Ti3TaIn2 [P4/mmm], (110) surface, 4.6 Å film; DFT-r2SCAN; mean nearest-neighbour distance 2.757 Å; film thickness measured between the outermost atomic centers 2.548 Å; minimum nearest-neighbour distance 2.701 Å